Formula  Symmetry  System  Theory  Result
Al$_2$AsSb  No. 25  lattice parameters set to Ga$_2$AsSb values  HSE06  calculated band gap 1.21 eV
Zr$_3$GeO$_8$  No. 215  lattice parameters set to Zr$_3$SnO$_8$ values  HSE06  calculated band gap 5.53 eV
BeTe  P42/mnm  -  PET-OMAD-S (machine-learned potential)  energy of formation -0.29 eV per atom
SnPtS$_4$  No. 74  -  evGW0@r2SCAN  calculated band gap 1.84 eV
Sc$_4$HfTiIn$_6$  No. 139  -  PET-OMat-S (machine-learned potential)  lowest optical phonon at the zone centre (negative if imaginary) 62.78 cm⁻¹
BaCaZn$_2$Ag$_2$  No. 164  -  r2SCAN  calculated band gap 0.00 eV
ZnInGaS$_4$  No. 82  lattice parameters set to ZnInGaSe$_4$ values  r2SCAN  static permittivity 9.6
RhNiCuAl$_3$  No. 99  -  r2SCAN  energy of formation -0.69 eV per atom